Calculated properties

PET-OMat-S (machine-learned potential) predicts that Sc2C (space group P-3m1, #164) (biaxially strained by +1% in the (0001) plane, cell otherwise fixed) has a lowest optical phonon at the zone centre (negative if imaginary) of 197.0 cm⁻¹.
r²SCAN predicts that Mg2CdZnTe2Se2 (space group Pmm2, #25) has a lowest optical phonon at the zone centre (negative if imaginary) of 41.60 cm⁻¹, a mean electronic relative permittivity of 5.757 and a long-wavelength refractive index (mean over directions) of 2.399.